Calculated properties

compound	symmetry	case	functional	formation energy [eV]
Sr3Si5	P31m, #157	neutral Vac_Si center (3-fold site), 48-atom cell, Si-rich	PET-OMAD-S (machine-learned potential)	1.9